Calculated properties

The reaction O-[C3H9Si]* + MoO2Br2 → O-MoO2Br* + [C3H9Si]Br at a full inhibitor layer of (dimethylamino)trimethylsilane (bound by SiMe3(NMe2) + H* → SiC3H9* + C2H7N; 2.8 per nm²), less one molecule per cell, on amorphous SiO2 surface with an OH density of 4.1 nm⁻² (1.45 nm² cell, gas at 10 Pa) was studied in transition-state theory on HSE06-D3(BJ)//r2SCAN+rVV10 (remark: not checked against measurements; one patch of a glass that a learned potential made; the slab has a lower form; with estimated vibrations), where its log10 of the net rate per site in s⁻¹ at 250 °C, ignoring competing reactions equals -10.9, its log10 of the net rate per site in s⁻¹ at 400 °C, ignoring competing reactions equals -8.6 and its log10 of the net rate per site in s⁻¹ at 550 °C, ignoring competing reactions equals -7.1.